CaRu4Ge6 in I-42m
functional: MACE-MPA-0 (machine-learned potential)
volume: 18 A^3/atom

Fe5Co3NiPd in Cm
functional: MACE-MPA-0 (machine-learned potential)
volume: 12 A^3/atom

W4Se3Te5 in Cm, #8
functional: r2SCAN+rVV10
volume: 24 A^3/atom

RbTl2ClBr2 in Cm, #8
functional: r2SCAN
volume: 37 A^3/atom

LiCaSb in Pnma, #62
functional: PET-MAD-S 1.6 (machine-learned potential)
volume: 24 A^3/atom

Ru2IrSi3 in P4/mmm, #123
functional: PET-OMAD-S (machine-learned potential)
volume: 13 A^3/atom

IrB (iridium monoboride) in Pnma, #62
functional: OFR2
remark: doubtful
volume: 12 A^3/atom

PbZnTe2 in P3m1
functional: PET-OMAD-S+D3(BJ) (machine-learned potential)
volume: 31 A^3/atom

Mg3Pt7 in C2/m, #12
functional: SevenNet-0 (machine-learned potential)
volume: 16 A^3/atom

LuScMn4C4 in F222
functional: PBEsol
volume: 11 A^3/atom

As2Te3 (arsenic tritelluride) in C2/m, #12
functional: vdW-DF3-opt1
volume: 28 A^3/atom

SrSc4Zn5 in P4/mmm, #123
functional: PBEsol
volume: 20 A^3/atom